Calculated properties

Calculations on In diffusion along the Σ7 (21-30)[0001] symmetric tilt grain boundary in hcp Ru with r2SCAN meta-GGA (remark: this method missed its lab check) yield a segregation energy from the Ru lattice interior, most stable bulk site as reference (negative = stable segregation) of -1.81 eV.